Gd3GaO6 [Cmc21]; r2SCAN; mean on site force constant (Gd) 228 N/m; mean on site force constant (Ga) 357 N/m; mean on site force constant (O) 178 N/m
La4RhO7 [C2/m]; r2SCAN; mean on site force constant (La) 187 N/m; mean on site force constant (Rh) 288 N/m; mean on site force constant (O) 130 N/m
ordered Ba0.75Sr0.25O [Cmmm, no. 65]; r2SCAN; mean on site force constant (Ba) 93 N/m; mean on site force constant (Sr) 88 N/m; mean on site force constant (O) 60 N/m
BaB2Se6 [Cmce]; r2SCAN; mean on site force constant (Ba) 30 N/m; mean on site force constant (B) 217 N/m; mean on site force constant (Se) 149 N/m
ZrTiN2 [P4/mmm]; r2SCAN; mean on site force constant (Zr) 283 N/m; mean on site force constant (Ti) 118 N/m; mean on site force constant (N) 204 N/m
CsTiBr3 [C2/m, no. 12]; r2SCAN+U+rVV10; mean on site force constant (Cs) 19 N/m; mean on site force constant (Ti) 115 N/m; mean on site force constant (Br) 57 N/m
LaCrIrO6 [P-31c, no. 163]; r2SCAN+U; mean on site force constant (La) 117 N/m; mean on site force constant (Cr) 329 N/m; mean on site force constant (Ir) 718 N/m; mean on site force constant (O) 200 N/m
MgV8O20 [Pm]; r2SCAN+U+rVV10; mean on site force constant (Mg) 121 N/m; mean on site force constant (V) 602 N/m; mean on site force constant (O) 257 N/m